DFT results

1. Na4BaP2 (R-3m): HSE06 (remark: without LO-TO splitting) highest phonon wavenumber at q = 0 (without LO–TO splitting) 248 1/cm